Calculated properties

orthorhombic Sr2LiAgIn4Sn2 (Aem2), superlattice, 2/2 stacking by r2SCAN meta-GGA -> average nearest-neighbor distance around Li (CN = 5) 2.775 Å
orthorhombic Ag2CuNi (Cmmm), superlattice, 1/1 stacking by HSE06 hybrid DFT -> theoretical bandgap 0.00 eV
tetragonal MnPd4Cu3 (P4/mmm) by DFT (PBEsol) -> total magnetic moment per atom 0.57 μB per atom
Li4SiGeTe6 (Pmm2), 2 + 2 superlattice by HSE06 hybrid DFT -> crystallographic density Dx 4.159 g/cc, mean nearest-neighbour distance 2.591 Å, unit-cell edge length a 4.228 Å, lattice parameter b 13.11 Å, lattice constant c 12.88 Å, average nearest-neighbor distance around Si (CN = 4) 2.554 Å
Ag4Si2TeSSe4 (Cm), 1 + 1 superlattice by HSE06 hybrid DFT -> E_form -0.34 eV/atom
TiAu2 (I4/mmm) by vdW-DF-cx -> total magnetic moment per atom 0.11 μB per atom
tetragonal AgCuCdSnSe2S2 (P-4), superlattice, 2/2 stacking by r2SCAN meta-GGA -> theoretical bandgap 0.18 eV
trigonal TaNb5 (P-3m1) by r2SCAN meta-GGA -> crystallographic density Dx 9.905 g/cc, mean nearest-neighbour distance 2.845 Å, unit-cell edge length a 4.670 Å, lattice constant c 5.729 Å, average nearest-neighbor distance around Nb (CN = 8) 2.860 Å
orthorhombic LaCoInGaBi (Pmmm), superlattice, 1/1 stacking by HSE06 hybrid DFT -> E_form -0.35 eV/atom
monoclinic MoWIrPt5 (Cm), superlattice, 2/2 stacking by PET-OMat-S (machine-learned potential) -> arithmetic mean of the Voigt and Reuss shear moduli 98.00 GPa, Hill-averaged Young's modulus 262.5 GPa, νH 0.339, aggregate compressional wave velocity VP 4.545 km/s, polycrystalline transverse sound velocity 2.242 km/s, θD^el 301.1 K
orthorhombic Hf2V2FeRuNi2 (Pmm2), superlattice, 1/1 stacking by r2SCAN meta-GGA -> crystallographic density Dx 10.84 g/cc, mean nearest-neighbour distance 2.550 Å, unit-cell edge length a 2.956 Å, lattice parameter b 5.893 Å, lattice constant c 6.449 Å, average nearest-neighbor distance around Ru (CN = 13) 2.756 Å
trigonal TiCrMo2C2N2 (P-3m1), superlattice, 2/2 stacking by DFT (PBEsol) -> total magnetic moment per atom 0.08 μB per atom
rhombohedral BaLa2Co (R3m) by WC -> theoretical bandgap 0.00 eV
monoclinic ZrTiTe4 (C2/m) by OFR2 -> density of states within about 0.4 eV of the Fermi energy 0.425 states/eV per atom
rhombohedral Hf2Au2InGa (R3m), superlattice, 1/1 stacking by PET-MAD-S 1.6 (machine-learned potential) -> bulk modulus K 125 GPa
YNiPtB2C (Cmme), 1 + 1 superlattice by r2SCAN+rVV10 -> average volume per atom 11.7 A^3/atom